| Compound | System | Method | Maximum Hirshfeld spin population (α − β) of one monoatomic oxygen ligand on the central molybdenum | Spin population on each methoxido ligand from Hirshfeld analysis |
|---|---|---|---|---|
| gaseous MoO2(OMe)2⁺ | doublet, cation of: dimethoxodioxomolybdenum | ωB97X-D3(BJ) | 0.91 | 0 |